formula  system  theory  remark  stiffness tensor element c<sub>44</sub> [GPa]  stiffness tensor element c<sub>55</sub> [GPa]  stiffness tensor element c<sub>66</sub> [GPa]
polar orthorhombic (Pca21) Hf<sub>0.5</sub>Zr<sub>0.5</sub>O<sub>2</sub> with Ga on 3.12% of the cation sites and P on 3.12% of the cation sites  stress-free, one quasi-random Hf15Zr15GaPO64 cell, single domain, axis 1 the long one and 3 along the polarization as counted from fluorite  DFT (LDA)  not checked against measurements  80  80  115
polar o-Hf<sub>0.5</sub>Zr<sub>0.5</sub>O<sub>2</sub> co-doped with cation-site La (12.5%) and anion-site F (6.25%)  stress-free, one quasi-random Hf14Zr14La4O60F4 cell, single domain, axis 1 the long one and 3 along the polarization as counted from fluorite  r2SCAN+rVV10  not checked against measurements  81  75  99
polar orthorhombic Hf<sub>0.5</sub>Zr<sub>0.5</sub>O<sub>2</sub> (space group 29) with a cation-site Sn fraction of 6.25%  (111) film at -2% biaxial strain, one quasi-random Hf15Zr15Sn2O64 cell, single domain, axis 1 the long one and 3 along the polarization as counted from fluorite  DFT (r2SCAN)  not checked against measurements  94  95  137
N,Cl-codoped polar orthorhombic ZrO<sub>2</sub> (Pca2_1) with N on 3.12% and Cl on 3.12% of the anion sites  stress-free, Zr32O60N2Cl2 cell, single domain, axis 1 the long one and 3 along the polarization as counted from fluorite  DFT (LDA)  not checked against measurements  81  89  122
polar orthorhombic (Pca21) Hf<sub>0.5</sub>Zr<sub>0.5</sub>O<sub>2</sub> with Al on 9.38% of the cation sites and V on 9.38% of the cation sites  stress-free, one quasi-random Hf13Zr13Al3V3O64 cell, single domain, axis 1 the long one and 3 along the polarization as counted from fluorite  DFT-PBEsol  not checked against measurements  65  49  69
Ca-doped polar orthorhombic Hf<sub>0.25</sub>Zr<sub>0.75</sub>O<sub>2</sub> (Pca2₁) with Ca on 6.25% of cation sites and charge-compensating vacancies on 3.12% of O sites  stress-free, one quasi-random Zr23Hf7Ca2O62 cell, single domain, axis 1 the long one and 3 along the polarization as counted from fluorite  hybrid DFT (HSE06)  not checked against measurements  82  68  101
Y-doped polar orthorhombic ZrO<sub>2</sub> (Pca2₁) with Y on 12.5% of cation sites and charge-compensating vacancies on 3.12% of O sites  (001) film at 0% biaxial strain, one quasi-random Zr28Y4O62 cell, single domain, axis 1 the long one and 3 along the polarization as counted from fluorite  DFT (LDA)  not checked against measurements; a more distorted form of the stress-free polar phase is lower  68  67  100
polar o-Hf<sub>0.5</sub>Zr<sub>0.5</sub>O<sub>2</sub> co-doped with cation-site Sc (6.25%) and anion-site H (3.12%)  stress-free, one quasi-random Hf15Zr15Sc2O62H2 cell, single domain, axis 1 the long one and 3 along the polarization as counted from fluorite  r2SCAN+rVV10  not checked against measurements  88  91  127
polar orthorhombic ZrO<sub>2</sub> doped with 3.12% Sr (cation-site basis) with both compensating (1.56%) and uncompensated (1.56%) vacancies on the O sites  stress-free, one quasi-random Zr31SrO62 cell, single domain, axis 1 the long one and 3 along the polarization as counted from fluorite  hybrid DFT (HSE06)  not checked against measurements  84  74  106